Within DFT-HSE06, MgTiN2 in R-3m is found to have a p-type Fermi surface complexity factor calculated with the HSE06 hybrid functional of 1.8, a minimum effective mass of holes over all directions at the HSE06 level of 0.38 m_0, a m_h* in the heaviest direction (HSE06) of 2.06 m_0, a minimum vertical separation between the two highest valence bands near the VBM (HSE06) of 0.02 eV, an assured hole Fermi surface complexity factor (HSE06) of 1.8 and an assured hole density-of-states effective mass (HSE06) of 0.77 m_0.
Within r²SCAN0, MoO28Si7Y8 in Cm, #8 is found to have a computed energy gap of 4.49 eV.
Au2CuO4Sb in P1, #1 was studied in DFT-r2SCAN, where its magnetization M equals 0.00 μB per atom.
Within the study of adsorption in HSE06+D4 (starting from r²SCAN's structures), the (010) surface of Mg4MnO5 in Immm is found to have an E_ads of OH (HSE06+D4) of 0.47 eV.
Within DFT-r2SCAN, B5H2K3O13P in P2/c, #13 is found to have a formation energy of -2.29 eV per atom.
Within DFT-r2SCAN, AuLa6Rh3 in Amm2, #38 is found to have a density of 8.28 g cm⁻³, an E_hull (compound itself excluded from the hull) of 66 meV atom⁻¹, a cohesive energy E_c of 4.98 eV per atom and a DOS at the Fermi level of 0.64 per eV per atom.
Within DFT-r2SCAN, a (010)-oriented BaN8OSi6 surface in Imm2, #44 is found to have a γ_surf of 2.31 J m-2.
CdGa2N4Si in I-42m, #121 was studied in DFT-r2SCAN, where its mean atomic volume equals 11.6 A^3/atom.